Calculated properties

| Compound | System | Theory | Remark | Result |
|---|---|---|---|---|
| an intermediate of the gas-phase oxidative addition MoI4 + N2H4 → Mo(NH2)2I4 | triplet, with both the old and the new bonds | PBE0-D3(BJ)//ωB97X-D3(BJ) | not checked against measurements | enthalpy at 298 K with respect to the infinitely separated reactants -105.6 kJ/mol |
| reaction IrCl3* + Si* → IrCl2* + SiCl* on Si-terminated IrSi(011) (axes b < a < c) precovered with 7.6 Si per nm² | 1.57 nm² of surface per periodic cell | harmonic transition-state theory on optB88-vdW//rev-vdW-DF2 | the same calculation in rev-vdW-DF2 missed its lab check on clean surfaces' barriers; an adsorbed state may be short-lived; it may split as it lands; the surface itself rearranges; may be too fast, as any rise to the separated fragments isn't counted | common logarithm of the rate constant of the forward reaction in s⁻¹ per site, at 200 °C and unit coverages 3.2; common logarithm of the rate constant of the forward reaction in s⁻¹ per site, at 300 °C and unit coverages 4.9; common logarithm of the rate constant of the forward reaction in s⁻¹ per site, at 400 °C and unit coverages 6.1 |